r2SCAN+rVV10 predicts that the etch step (*As)2(*AsH)GaBr → the surface without it + GaBr(g) (GaBr leaving; once the site has reacted with 1 HBr) on unpassivated GaAs(110) surface (cell area 1.35 nm²) (remark: a structure isn't fully relaxed; it's only for a move to another site; the saddle may be that of another motion; charges from the smooth valence density) has a net Bader charge on the Ga atom involved in the reaction at the transition state of 0.70 e.